DFT results

At the SG4 level, Ga$_{Pt}$ (next to 8 Al, 1 Cu, 4 Ni and 1 Pt) in Al$_{6}$CuNi$_{3}$Pt$_{2}$ (Cm) (1 out of 6) shows a density of states within about 0.4 eV of the Fermi energy of 0.282 states/eV per atom.

At the WC level, Pd$_{P}^{0}$ (4-fold site) in Ca$_{2}$GaP$_{3}$Pd$_{7}$ (I$\bar{4}$m2) (supercell of 26 atoms) shows a density of states within about 0.4 eV of the Fermi energy of 0.429 states/eV per atom.

According to r2SCAN, Ca2Nb4Ir3Pt (Amm2) has a density of states within about 0.4 eV of the Fermi energy of 0.538 states/eV per atom, a G$_{Hill}$ of 53.99 GPa, a Young's modulus (Voigt–Reuss–Hill average) of 144.6 GPa, a highest Γ-point phonon frequency of the simulation cell of 282.2 cm^-1, a VRH Poisson's ratio of 0.339 and a longitudinal sound velocity v$_{l}$ (polycrystalline) of 4.765 km/s.

According to PBEsol, Rh$_{Ir}$ in Al$_{4}$CoIr$_{2}$La (R$\bar{3}$m) (1 out of 8) has a density of states within about 0.4 eV of the Fermi energy of 0.435 states/eV per atom.

At the r2SCAN level, Hf$_{4}$N$_{3}$Si (P6$_{3}$/mmc) shows a density of states within about 0.4 eV of the Fermi energy of 0.355 states/eV per atom.

According to PBEsol, CaRhCoP2 (I-4m2) has a density of states within about 0.4 eV of the Fermi energy of 0.612 states/eV per atom, a spin polarization ratio near the Fermi energy of 6.95 % and a max. atomic spin moment m$_{s}$ of 0.474 μ_B.

According to SCAN+rVV10, Pt$_{9}$SnZn$_{2}$ (P4/mmm) has a density of states within about 0.4 eV of the Fermi energy of 0.609 states/eV per atom.

According to HSE06, a neutral Au vacancy in Ca3Au2AgIn3 (P31m) (27-atom cell) has a density of states within about 0.4 eV of the Fermi energy of 0.437 states/eV per atom.

At the SOGGA level, Cr$_{3}$N$_{6}$NbTi$_{2}$ (P3m1) shows a density of states within about 0.4 eV of the Fermi energy of 0.518 states/eV per atom, a spin polarization ratio near the Fermi energy of 26.95 % and a max. atomic spin moment m$_{s}$ of 2.479 μ_B.

According to r2SCAN-L, Y$_{Pd}^{0}$ (3-fold site) in P$_{3}$Pd$_{6}$Y$_{2}$ (P31m) (supercell of 33 atoms) has a density of states within about 0.4 eV of the Fermi energy of 0.443 states/eV per atom.

At the PBEsol level, O$_{4}$ScVZn (Imma) shows a density of states within about 0.4 eV of the Fermi energy of 0.346 states/eV per atom, a spin polarization ratio near the Fermi energy of 92.92 % and a max. atomic spin moment m$_{s}$ of 1.525 μ_B.

At the HSEsol level, MoO$_{8}$W$_{3}$ (Cm) shows a density of states within about 0.4 eV of the Fermi energy of 0.116 states/eV per atom.

According to HSE06, AlPt$_{2}$SrTi (I$\bar{4}$m2) has a density of states within about 0.4 eV of the Fermi energy of 0.698 states/eV per atom.

At the HSE06 level, a neutral La vacancy (site 5 of 5) in MgLa14Bi (P4/mmm) (32-atom cell) shows a density of states within about 0.4 eV of the Fermi energy of 1.081 states/eV per atom.

At the r2SCAN level, Hf$_{Ti}^{0}$ in Hf$_{2}$N$_{3}$Ti$_{2}$ (P$\bar{1}$) (supercell of 35 atoms) shows a density of states within about 0.4 eV of the Fermi energy of 0.402 states/eV per atom.

According to r2SCAN+rVV10, Ir$_{Pt}$ in NiAs-type PtSn (1 out of 16) (remark: doubtful) has a density of states within about 0.4 eV of the Fermi energy of 0.317 states/eV per atom.

At the HSE06 level, C$_{N}^{0}$ (next to 2 Nb and 4 Ti) in CN$_{3}$Nb$_{2}$Ti$_{2}$ (P4/mmm) (supercell of 32 atoms) shows a density of states within about 0.4 eV of the Fermi energy of 0.330 states/eV per atom.

According to AM05, a Re dopant on a Sn site in SnCu$_3$ (P6$_3$/mmc) (on 1 of 6 sublattice sites) has a density of states within about 0.4 eV of the Fermi energy of 0.387 states/eV per atom.

At the MS2 level, NbRu$_{6}$Ta$_{5}$ (C2/m) shows a density of states within about 0.4 eV of the Fermi energy of 0.660 states/eV per atom.

According to LDA, H$_{i}^{0}$ in Cu$_{4}$HfIr (F$\bar{4}$3m) (supercell of 24 atoms) has a density of states within about 0.4 eV of the Fermi energy of 0.543 states/eV per atom.

According to r2SCAN, C substituting for N (site 5 of 5) in Ga4Al2N5As (P3m1) (1 in 15) has a density of states within about 0.4 eV of the Fermi energy of 0.040 states/eV per atom.

According to r2SCAN, V$_{Si}^{0}$ (site 2 of 2) in PdPtSi$_{2}$ (P2$_{1}$/m) (supercell of 32 atoms) has a density of states within about 0.4 eV of the Fermi energy of 0.218 states/eV per atom.

According to LDA, Al$_{Ni}$ in HfNiP$_{2}$ (P4/nmm) (1 out of 8) has a density of states within about 0.4 eV of the Fermi energy of 0.330 states/eV per atom.

At the HSE06 level, V$_{Ag}^{0}$ (8-fold site) in Ag$_{3}$AlCa$_{2}$Ga$_{4}$ (P$\bar{4}$m2) (supercell of 30 atoms) shows a density of states within about 0.4 eV of the Fermi energy of 0.382 states/eV per atom.

According to optB88-vdW, Nb$_{i}^{0}$ in Ba$_{3}$Nb$_{2}$O$_{9}$Y (P$\bar{3}$m1) (supercell of 30 atoms) has a density of states within about 0.4 eV of the Fermi energy of 0.236 states/eV per atom.

According to r2SCAN, a neutral P vacancy (4-fold site) in Ca2ScPt7P3 (I-4m2) (26-atom cell) has a density of states within about 0.4 eV of the Fermi energy of 0.377 states/eV per atom.

At the r2SCAN+SOC level, a neutral Zn vacancy in BaZn2AlGe (I4mm) (25-atom cell) shows a density of states within about 0.4 eV of the Fermi energy of 0.323 states/eV per atom.

At the r2SCAN level, Ru_Fe in NiPtFe2N (P4/mmm) (1-in-12 replacement) shows a density of states within about 0.4 eV of the Fermi energy of 0.614 states/eV per atom, a spin polarization ratio near the Fermi energy of -59.75 %, a M$_{tot}$ per cell of 38.97 μ_B and a max. atomic spin moment m$_{s}$ of 2.941 μ_B.

At the r2SCAN level, V$_{Hf}^{0}$ (site 1 of 2) in C$_{3}$HfNbTa (P4mm) (supercell of 48 atoms) shows a density of states within about 0.4 eV of the Fermi energy of 0.266 states/eV per atom.

At the r2SCAN level, Li$_{Zn}$ in Au$_{3}$SrZn$_{2}$ (P6/mmm) (25% Li substitution) (remark: doubtful) shows a density of states within about 0.4 eV of the Fermi energy of 0.346 states/eV per atom.

At the LDA level, Co$_{Rh}$ (5-fold site) in HfRh$_{6}$Si$_{4}$ (P$\bar{6}$m2) (1 out of 18) shows a density of states within about 0.4 eV of the Fermi energy of 0.428 states/eV per atom.

At the PBEsol level, Pd$_{Ge}^{0}$ in GePd$_{3}$Sr$_{2}$ (R$\bar{3}$m) (supercell of 24 atoms) shows a density of states within about 0.4 eV of the Fermi energy of 0.378 states/eV per atom.